Computed values

compound; system; theory; remark; result
H-covered Si(110) surface; band of the bend of SiH bonded to Ge and two Si (4 modes per cell) at the reacting site before the step H* + H* → H2(g) (at two bonded surface atoms (Si-H and Ge-H)), cell covering 1.3 square nanometres; rev-vdW-DF2; -; harmonic band position averaged over modes with intensities as weights 605 cm⁻¹
a-SiO₂ with 4.1 surface OH sites per nm²; "band of the bend of OH bonded to Si (the highest in wavenumber of 4 such; one mode per cell) at the reacting site before the step O-H* + SiMe2(NMe2)2 → O-SiMe(NMe2)2* + CH4, cell covering 1.5 square nanometres"; rev-vdW-DF2; "such values missed their lab check in r2SCAN+rVV10; one small patch, and a learned potential made the glass"; harmonic vibrational wavenumber ν̃ 1143 cm⁻¹
β-Si₃N₄(0001) functionalized with NH₂ at 6.0/nm² and NH at 6.0/nm²; band of the antisymmetric N-H stretch of NH2 bonded to Hf (one mode per cell) at the reacting site after the step N-HfCl3* + NH3 → N-HfCl2(NH2)* + HCl (earlier: HfCl4 binds at N-H and loses Cl as HCl), cell covering 1.5 square nanometres; DFT-PBEsol; "such values missed their lab check in r2SCAN+rVV10; the product may have lower forms"; harmonic vibrational wavenumber ν̃ 3441 cm⁻¹